Calculated properties

Formula; Theory; Remark; Result
orthorhombic rhodium(III) sulfide (001) with a hexagonal SrTa4O11 (10-12) overlayer, fit 2; r2SCAN+rVV10; -; "work of separation (WoS) 0.992 J/m²; minimum atom–atom distance between film and substrate 1.65 Å; interface dipole potential -0.723 eV"
rhombohedral bismuth (01-12) with a rhombohedral PdCoO2 (01-12) overlayer; r2SCAN+rVV10; -; "work of separation (WoS) 0.953 J/m²; minimum atom–atom distance between film and substrate 2.32 Å; Φ(PdCoO2) − Φ(Bi) 0.946 eV"
face-centered cubic aluminum (100) with a cubic iron rhodium (100) overlayer, fit 3; r2SCAN+rVV10; -; "work of separation (WoS) 4.35 J/m²; minimum atom–atom distance between film and substrate 2.39 Å; Φ(FeRh) − Φ(Al) 0.00972 eV"
Pm-3m NbIr3(100) on Fm-3m Cu(100), fit 2; r2SCAN+rVV10; -; "work of separation (WoS) 4.06 J/m²; minimum atom–atom distance between film and substrate 2.42 Å; Φ(NbIr3) − Φ(Cu) 0.487 eV"
Pnma IrSi(011) on Pm-3n Nb3Sn(100); r2SCAN+rVV10; -; "work of separation (WoS) 3.90 J/m²; minimum atom–atom distance between film and substrate 2.54 Å; Φ(IrSi) − Φ(Nb3Sn) 1.13 eV"
cubic ruthenium diselenide (100) with a tetragonal iron trigallide (001) overlayer; r2SCAN+rVV10; -; "work of separation (WoS) 1.94 J/m²; minimum atom–atom distance between film and substrate 2.33 Å; interface dipole potential -0.977 eV"
Ir(111) on NaCl(110) (rock salt structure); r2SCAN+rVV10; this method failed a lab check: a work of adhesion's change between two substrates; "interfacial cleavage energy 0.630 J/m²; adhesion energy Wad (capped at twice the metal's surface energy) 0.630 J/m²; Young contact angle θY 142 °"
tin selenide (010) (Cmcm) with a tetragonal Ca4As2O (101) overlayer; r2SCAN+rVV10; -; "work of separation (WoS) 0.852 J/m²; minimum atom–atom distance between film and substrate 2.74 Å; interface dipole potential -1.42 eV"
polar orthorhombic zirconia (110) with a cubic SrTl (110) overlayer; r2SCAN+rVV10; this method failed a lab check: work of separation; work of separation (WoS) 1.32 J/m²
Pm-3m KHgF3(110) on F-43m InAs(110); r2SCAN+rVV10; -; "work of separation (WoS) 1.35 J/m²; minimum atom–atom distance between film and substrate 2.04 Å; interface dipole potential 1.37 eV"
rhombohedral bismuth (0001) with a cubic Pd13Te3 (111) overlayer; r2SCAN+rVV10; -; "work of separation (WoS) 2.05 J/m²; minimum atom–atom distance between film and substrate 2.68 Å; Φ(Pd13Te3) − Φ(Bi) 0.568 eV"
hexagonal beryllium oxide (11-20) with a delafossite PtCoO2 (11-20) overlayer; r2SCAN+rVV10; this method failed a lab check: work of separation; work of separation (WoS) 0.811 J/m²
R-3 ZnPdF6(01-12) on Pnnm FeSe2(010); r2SCAN+rVV10; -; "work of separation (WoS) 0.959 J/m²; minimum atom–atom distance between film and substrate 1.86 Å; interface dipole potential 2.96 eV"
bilayer (IO)2SO4; r2SCAN+rVV10; -; "reversible work of separation per unit interface area 0.265 J/m²; tangential stiffness 21.1 GPa/nm; vertical separation Δz from the lower layer's top atom to the upper layer's bottom atom 2.21 Å"
tetragonal tellurium dioxide (110) with a B3 beryllium telluride (111)A overlayer, fit 4; r2SCAN+rVV10; -; "work of separation (WoS) 1.42 J/m²; minimum atom–atom distance between film and substrate 1.53 Å; interface dipole potential 1.69 eV"
tetragonal copper gallium sulfide (101) with a cubic copper niobium selenide (110) overlayer; r2SCAN+rVV10; -; "work of separation (WoS) 0.715 J/m²; minimum atom–atom distance between film and substrate 2.13 Å; interface dipole potential -0.804 eV"
iridium (111)/calcium stannate (001) (orthorhombic perovskite structure); r2SCAN+rVV10; this method failed a lab check: a work of adhesion's change between two substrates; "interfacial cleavage energy 1.83 J/m²; adhesion energy Wad (capped at twice the metal's surface energy) 1.83 J/m²; Young contact angle θY 112 °"
orthorhombic Si2CN4 (100) with a cubic tin telluride (100) overlayer; r2SCAN+rVV10; -; "work of separation (WoS) 0.732 J/m²; minimum atom–atom distance between film and substrate 2.20 Å; interface dipole potential -0.983 eV"
tetragonal strontium disulfide (001) with a tetragonal Sr3Ti2O7 (001) overlayer; r2SCAN+rVV10; -; "work of separation (WoS) 0.366 J/m²; minimum atom–atom distance between film and substrate 3.19 Å; interface dipole potential -0.403 eV"
cubic MgPd (110) with a face-centered cubic platinum (110) overlayer; r2SCAN+rVV10; -; "work of separation (WoS) 3.58 J/m²; minimum atom–atom distance between film and substrate 2.53 Å; Φ(Pt) − Φ(MgPd) 1.31 eV"
cubic magnesium silicide (111) with a cubic cobalt disilicide (111) overlayer; r2SCAN+rVV10; this method failed a lab check: work of separation; work of separation (WoS) 1.22 J/m²
titanium disilicide (111) (Fddd) with an orthorhombic Pt3Ge2 (001) overlayer; r2SCAN+rVV10; -; "work of separation (WoS) 2.45 J/m²; minimum atom–atom distance between film and substrate 2.30 Å; Φ(Pt3Ge2) − Φ(TiSi2) 0.300 eV"
C49 zirconium disilicide (010) with a cubic TmMg (100) overlayer; r2SCAN+rVV10; -; "work of separation (WoS) 4.16 J/m²; minimum atom–atom distance between film and substrate 2.90 Å; Φ(TmMg) − Φ(ZrSi2) -2.32 eV"
tetragonal barium peroxide (001) with a cubic magnesium phosphide (100) overlayer; r2SCAN+rVV10; -; "work of separation (WoS) 0.530 J/m²; minimum atom–atom distance between film and substrate 1.90 Å; interface dipole potential 0.539 eV"
cadmium (0001)/W-terminated tungsten carbide (0001) (tungsten carbide structure); r2SCAN+rVV10; -; "interfacial cleavage energy 2.26 J/m²; adhesion energy Wad (capped at twice the metal's surface energy) 0.919 J/m²; Young contact angle θY 0 °; interface distance d_int 2.63 Å"
hexagonal holmium (0001) with a body-centered cubic lithium (111) overlayer; r2SCAN+rVV10; -; "work of separation (WoS) 1.39 J/m²; minimum atom–atom distance between film and substrate 2.95 Å; Φ(Li) − Φ(Ho) -0.479 eV"
C2/c YNbO4(22-1) on P-3m1 CaMg2As2(0001), fit 2; r2SCAN+rVV10; -; "work of separation (WoS) 0.933 J/m²; minimum atom–atom distance between film and substrate 1.90 Å; interface dipole potential 0.410 eV"
monoclinic hafnium trisulfide (001) with a tetragonal AlInAs2 (100) [zincblende (110)] overlayer; r2SCAN+rVV10; -; "work of separation (WoS) 0.242 J/m²; minimum atom–atom distance between film and substrate 3.37 Å; interface dipole potential 0.142 eV"
Fm-3m Ca(100) on I4/mmm Gd2BiO2(001); r2SCAN+rVV10; -; "work of separation (WoS) 2.57 J/m²; minimum atom–atom distance between film and substrate 3.17 Å; Φ(Ca) − Φ(Gd2BiO2) -2.49 eV"
cubic lanthanum (100) with a pyrite-type palladium diarsenide (100) overlayer; r2SCAN+rVV10; -; "work of separation (WoS) 2.69 J/m²; minimum atom–atom distance between film and substrate 2.72 Å; Φ(PdAs2) − Φ(La) 2.36 eV"
hexagonal tungsten diselenide (0001) with a rhombohedral nickel chloride (0001) overlayer; r2SCAN+rVV10; -; "work of separation (WoS) 0.315 J/m²; minimum atom–atom distance between film and substrate 3.75 Å; interface dipole potential 0.000453 eV"
Pnma MgB4(100) on I-42d CuBS2(110); r2SCAN+rVV10; -; "work of separation (WoS) 0.675 J/m²; minimum atom–atom distance between film and substrate 1.77 Å; interface dipole potential -1.96 eV"